Compound & Space group & Case & Theory & Density of states within about 0.4 eV of the Fermi level [states/eV per atom] \\
\hline
monoclinic Sr$_3$Ga$_2$As$_4$ & C2/m & - & r²SCAN & 0.069 \\
tetragonal Mg$_4$NiCu & P4/mcc & Li$_{\mathrm{Mg}}$, 12.5% Li doping & GGA-PBEsol & 0.412 \\